When Fe5O6 [P2_1, No. 4] is calculated with r²SCAN+U, the elastic shear modulus is 50 GPa and the Young's modulus is 135 GPa.

We ran r²SCAN+U on Au3Cr11O18 [P-1] and found that its elastic shear modulus is 78 GPa and its Young's modulus is 206 GPa.